DFT results

r2SCAN+U gives Ni<sub>9</sub>MnO<sub>10</sub> in C2/m a maximum local moment m<sub>max</sub> of 4.18 μB, a J<sub>s</sub> of 0.19 T and an energy of the lowest non-ferromagnetic order relative to the ferromagnetic state of -102 meV per magnetic atom.
r2SCAN predicts that CoZn in P4/mmm has a maximum local moment m<sub>max</sub> of 1.49 μB, a J<sub>s</sub> of 0.67 T, an unsigned degree of spin polarisation at E<sub>F</sub> of 1 % and an energy of the lowest non-ferromagnetic order relative to the ferromagnetic state of 27.1 meV per magnetic atom.
r2SCAN predicts that Ba<sub>9</sub>W<sub>7</sub>O<sub>27</sub> in R-3m has a maximum local moment m<sub>max</sub> of 0.65 μB, a J<sub>s</sub> of 0.00 T and an unsigned degree of spin polarisation at E<sub>F</sub> of 0.00 %.
r2SCAN predicts that austenitic Ni<sub>2</sub>MnGa has a maximum local moment m<sub>max</sub> of 3.66 μB, a J<sub>s</sub> of 1.16 T, an unsigned degree of spin polarisation at E<sub>F</sub> of 59 % and an energy of the lowest non-ferromagnetic order relative to the ferromagnetic state of 40 meV per magnetic atom. In experiments on it, the ordered moment is 3.84 μB (L2_1 austenite, for Mn, neutron diffraction) and the saturation magnetisation is 0.603 T (Heusler, 290 K).
r2SCAN0 gives Er<sub>8</sub>BeAl<sub>7</sub>O<sub>24</sub> in P1 (remark: 4f moments left out; the magnetic order is undecided) a maximum local moment m<sub>max</sub> of 0.69 μB and a J<sub>s</sub> of 0.00 T.
r2SCAN+U gives Ba<sub>12</sub>CoMo<sub>11</sub>O<sub>48</sub> in C2 (remark: the magnetic order is undecided) a maximum local moment m<sub>max</sub> of 0.53 μB, a J<sub>s</sub> of 0.01 T and an energy of the lowest non-ferromagnetic order relative to the ferromagnetic state of 0.0 meV per magnetic atom.
HSE06 predicts that CdFe<sub>15</sub>TiGe<sub>7</sub>O<sub>32</sub> in Cm (remark: the magnetic order is undecided) has a maximum local moment m<sub>max</sub> of 3.49 μB and a J<sub>s</sub> of 0.08 T.
HSE06 predicts that Ca<sub>2</sub>Fe<sub>2</sub>O<sub>5</sub> in P-3m1 has a maximum local moment m<sub>max</sub> of 3.72 μB, a J<sub>s</sub> of 0.00 T and an energy of the lowest non-ferromagnetic order relative to the ferromagnetic state of -110 meV per magnetic atom. As measured, Ca2Fe2O5 (Pnma) has an ordered moment of 4.5 μB (for Fe, 4.2 K).
r2SCAN+rVV10 gives Ca<sub>16</sub>Bi<sub>12</sub>Sc<sub>15</sub>NbS<sub>20</sub> in R3m (remark: the magnetic order is undecided) a maximum local moment m<sub>max</sub> of 1.54 μB, a J<sub>s</sub> of 0.02 T and an unsigned degree of spin polarisation at E<sub>F</sub> of 14 %.
r2SCAN+U gives Mg<sub>5</sub>FeO<sub>6</sub> in C2/m a maximum local moment m<sub>max</sub> of 3.46 μB, a J<sub>s</sub> of 0.00 T and an energy of the lowest non-ferromagnetic order relative to the ferromagnetic state of -1 meV per magnetic atom.
r2SCAN predicts that CaCo<sub>4</sub>B in P6/mmm has a maximum local moment m<sub>max</sub> of 2.09 μB, a J<sub>s</sub> of 0.00 T, an unsigned degree of spin polarisation at E<sub>F</sub> of 0.00 % and an energy of the lowest non-ferromagnetic order relative to the ferromagnetic state of -18 meV per magnetic atom.
r2SCAN gives Ni<sub>17</sub>AgSn<sub>4</sub>Se<sub>4</sub> in P4mm (remark: the magnetic order is undecided) a maximum local moment m<sub>max</sub> of 0.30 μB, a J<sub>s</sub> of 0.03 T, an unsigned degree of spin polarisation at E<sub>F</sub> of 3 % and an energy of the lowest non-ferromagnetic order relative to the ferromagnetic state of -1 meV per magnetic atom.
r2SCAN predicts that Th<sub>7</sub>Co<sub>4</sub>Ge<sub>2</sub>Si<sub>7</sub> in Pm has a maximum local moment m<sub>max</sub> of 0.46 μB, a J<sub>s</sub> of 0.00 T and an unsigned degree of spin polarisation at E<sub>F</sub> of 0.00 %.
r2SCAN gives GdGe₃₉SbSe₃₂S₇ in P1 (remark: the magnetic order is undecided) a maximum local moment m<sub>max</sub> of 7.00 μB, a J<sub>s</sub> of 0.04 T and an energy of the lowest non-ferromagnetic order relative to the ferromagnetic state of 0.0 meV per magnetic atom.
r2SCAN+rVV10 predicts that Mg<sub>12</sub>Zn<sub>3</sub>ReTe<sub>16</sub> in I-43m has a maximum local moment m<sub>max</sub> of 3.13 μB, a J<sub>s</sub> of 0.00 T and an energy of the lowest non-ferromagnetic order relative to the ferromagnetic state of -1 meV per magnetic atom.
HSE06 predicts that Mg<sub>4</sub>Ni<sub>3</sub>Ga<sub>2</sub>O<sub>10</sub> in C2/m has a maximum local moment m<sub>max</sub> of 1.68 μB, a J<sub>s</sub> of 0.00 T and an energy of the lowest non-ferromagnetic order relative to the ferromagnetic state of -1.1 meV per magnetic atom.
r2SCAN gives AgFe2F7 in P-1 a maximum local moment m<sub>max</sub> of 3.99 μB, a J<sub>s</sub> of 0.00 T and an energy of the lowest non-ferromagnetic order relative to the ferromagnetic state of -114 meV per magnetic atom.
r2SCAN+D4 gives Sc6VTe7I7 in R32 a maximum local moment m<sub>max</sub> of 2.00 μB, a J<sub>s</sub> of 0.00 T and an energy of the lowest non-ferromagnetic order relative to the ferromagnetic state of -2 meV per magnetic atom.
r2SCAN gives YbRh3Ge2 in Imma a maximum local moment m<sub>max</sub> of 0.38 μB, a J<sub>s</sub> of 0.00 T, an unsigned degree of spin polarisation at E<sub>F</sub> of 0.00 % and an energy of the lowest non-ferromagnetic order relative to the ferromagnetic state of -13 meV per magnetic atom.
r2SCAN predicts that CaCu5-type LaNi<sub>5</sub> has a maximum local moment m<sub>max</sub> of 0.49 μB, a J<sub>s</sub> of 0.25 T, an unsigned degree of spin polarisation at E<sub>F</sub> of 56 % and an energy of the lowest non-ferromagnetic order relative to the ferromagnetic state of 25 meV per magnetic atom.
r2SCAN predicts that Fe<sub>3</sub>Pt<sub>2</sub>Ga in Immm has a maximum local moment m<sub>max</sub> of 3.16 μB, a J<sub>s</sub> of 1.32 T, an unsigned degree of spin polarisation at E<sub>F</sub> of 35 % and an energy of the lowest non-ferromagnetic order relative to the ferromagnetic state of 35 meV per magnetic atom.
r2SCAN+U gives RbFeO<sub>3</sub> in Pnma a maximum local moment m<sub>max</sub> of 2.21 μB, a J<sub>s</sub> of 0.00 T and an energy of the lowest non-ferromagnetic order relative to the ferromagnetic state of -45 meV per magnetic atom.
r2SCAN predicts that Ti<sub>13</sub>Sn<sub>8</sub>N<sub>7</sub> in R3m (remark: the magnetic order is undecided) has a maximum local moment m<sub>max</sub> of 0.07 μB, a J<sub>s</sub> of 0.00 T, an unsigned degree of spin polarisation at E<sub>F</sub> of 0.00 % and an energy of the lowest non-ferromagnetic order relative to the ferromagnetic state of 0.0 meV per magnetic atom.
r2SCAN+U predicts that HgFe2O4 in Fd-3m has a maximum local moment m<sub>max</sub> of 4.01 μB, a J<sub>s</sub> of 0.00 T and an energy of the lowest non-ferromagnetic order relative to the ferromagnetic state of -29 meV per magnetic atom.